Simulation summary

compound	space group	system	theory	remark	Fe site-projected magnetic moment inside the PAW augmentation sphere, defect charge +3 [μB]	Fe site-projected magnetic moment inside the PAW augmentation sphere, defect charge +2 [μB]	Fe site-projected magnetic moment inside the PAW augmentation sphere, defect charge +1 [μB]	Fe site-projected magnetic moment inside the PAW augmentation sphere, defect charge 0 [μB]
B-Ta2O5	C2/c	interstitial Fe	r2SCAN meta-GGA	a lower state may be missing	4.05	3.60	3.20	2.90